DFT results

Pd2Se3 (space group #166)
functional: PBEsol+DMFT
maximum dynamically screened moment of a d shell in the paramagnetic state: 0.025 Bohr magnetons
largest instantaneous d-electron local moment: 0.957 Bohr magnetons
QP mass enhancement: 1.032

Ni5Ge (space group C2/m), +2% biaxial strain in the (100) plane
functional: PBEsol+DMFT
maximum dynamically screened moment of a d shell in the paramagnetic state: 0.223 Bohr magnetons
largest instantaneous d-electron local moment: 1.025 Bohr magnetons
QP mass enhancement: 1.838

Ti3MoAl2 (space group #123)
functional: PBEsol+DMFT
maximum dynamically screened moment of a d shell in the paramagnetic state: 0.221 Bohr magnetons
largest instantaneous d-electron local moment: 1.722 Bohr magnetons
QP mass enhancement: 1.185

Sr2RhFeSi2 (space group P-4m2)
functional: PBEsol+DMFT
maximum dynamically screened moment of a d shell in the paramagnetic state: 0.315 Bohr magnetons
largest instantaneous d-electron local moment: 1.722 Bohr magnetons
QP mass enhancement: 1.178